Task: estimate the DFT-LDA result for a Bi_Ge center (site 3 of 6) in SiGe (Cm) (on 1 of 18 sublattice sites) (remark: doubtful: it includes the strain energy of another functional's geometry).
Answer: substitution energy E_sub 1.16 eV